crystal; space group; system; theory; magnetic moment [μB per atom]
orthorhombic Co1 O1 S1 Sr1; Pmmm, no. 47; at 6 GPa; PBE; 0.53
Na4Cr4PAs3; Pmm2; -; PBEsol; 0.75